r2SCAN with independent particles and HSE06's gap, at 589 nm gives Hg2NbO6Sb [C2, monoclinic] a double refraction at 589 nm (if that is longer than the direct-gap wavelength) of 0.392 and a real part of the refractive index at 589 nm (provided the direct gap exceeds the photon energy) of 2.15.
DFT (r2SCAN) gives CaCo2Ru4Sb7Ta3TiV2 [P1, triclinic] a total magnetic moment per atom of 0.00 μ_B/atom.
r2SCAN+U predicts that As3Cu5O12 [C2/c, monoclinic] has a bulk modulus of 96 GPa.
r2SCAN+DMFT at 600 K with no U on the anions, paramagnetic, at long wavelengths predicts that Mn3Ni5O12 [R-3, rhombohedral] (double counting: following, bands: r2scan, kelvin: 600, wavelength: 633) has a long-wavelength refractive index from DMFT of 3.06.
r2SCAN+rVV10 gives CdPrRbS3 [Cmcm, orthorhombic] a highest Γ-point phonon frequency without LO–TO splitting of 296 cm-1, a position of the strongest Raman peak of 285 cm-1, a scattering efficiency S of the strongest band at Raman shifts above 50 cm⁻¹ of 329.4 10⁻⁹ per cm and steradian, an integrated intensity of the strongest Raman mode normalized to the total spectral area of 50 % and a differential Raman cross-section per unit volume summed over all non-LO lines above 50 cm⁻¹ of 657.8 10⁻⁹ per cm and steradian.
DFT (r2SCAN) gives Ti3MnB8 [P6/mmm] a total magnetic moment per atom of 0.00 μ_B/atom.
r2SCAN+U predicts that vanadium dioxide fluoride (VO2F) [Cmc21, orthorhombic] has a mass density of 3.16 g cm⁻³.
r2SCAN+rVV10 gives Be2Se3Zn [P3m1, trigonal] (temperature: 300, grain: 20) a κph ∥ c (300 K, BTE, r2SCAN) of 16.92 W/m-K.